First-principles data

Ba4Sr4Ca5(100) slab (I4/m, #87), thickness t = 14.8 Å by vdW-DF2 (remark: doubtful: it includes the strain energy of another functional's geometry) → surface energy per unit area 0.33 J m⁻²